Simulation summary

Compound; System; Method; Remark; W–Cl distance in the transition state, breaking bond [Å]; TS imaginary mode frequency with a frozen slab (absolute value) [cm^-1]; net Bader charge of the adsorbate at the transition state [e]; ZPE correction to E_a,fwd [eV]
elementary step WCl5* → WCl4* + Cl* on the Si termination of tetragonal WSi2(112) at 18.5 nm⁻² W precoverage; 1.24 nm² cell; rev-vdW-DF2; "the layer is metastable; the saddle is mainly another motion than the bond's breaking; further bonds break past the saddle"; 2.67; 63; -1.88; -0.02